First-principles data

tetragonal (P4mm) PbTiO3(001) sandwiched between SrO-terminated SrRuO3(001) electrodes under short-circuit conditions, 25 cation planes thick, ending in TiO2, cubic perovskite SrRuO3 strained to fit the film, abrupt single-domain model, at the interface that the polarization points toward by r2SCAN+rVV10 (remark: not checked against measurements) -> Ti(film)–O(electrode) contacts per unit interface area 6.6 per nm², minimum d(Ti–O) across the interface (film Ti, electrode O) 1.81 angstrom, average length of interfacial contacts between Ti atoms of the film and O atoms of the electrode 1.81 angstrom, O(film)–Sr(electrode) contacts per unit interface area 26.6 per nm², minimum d(O–Sr) across the interface (film O, electrode Sr) 2.96 angstrom, average length of interfacial contacts between O atoms of the film and Sr atoms of the electrode 2.96 angstrom